- PSG with a cation fraction P/(P + Si) of 1/9 (model Si32P4O74), reaction P-O + CH3OH → P-OCH3 + H-O of one molecule with one P-O bond, at one 1.59 Å bond picked for a low transition state, with the attacked P bonded to 4 O, and the leaving O to 1 P and 1 Si at an angle of 136° to the bond, with the molecule beside it, before it reacts: r2SCAN+rVV10 (remark: the glass is a bond-switching model) distance between the attacked P and the leaving O 1.58 angstrom, d(P–O) between the attacked atom and the O from the molecule 3.36 angstrom, separation of the migrating hydrogen from the molecule-derived oxygen 0.97 angstrom, leaving O–transferred H separation 4.58 angstrom